crystal  space group  measured  method  remark  ΔHf [eV/atom]
anatase-type ZrO2  -  ZrO2 (baddeleyite, P21/c): formation enthalpy = -1100.6 kJ/mol (298 K)  RPA@r2SCAN  -  -3.62
In4NP2As  No. 115  -  r2SCAN+rVV10  doubtful: it includes the strain energy of another functional's geometry  -0.19
CdHg4S4Se  R3m  -  PBEsol+D3(BJ)  -  -0.31
InSiS3  No. 162  -  vdW-DF3-opt2  -  -0.70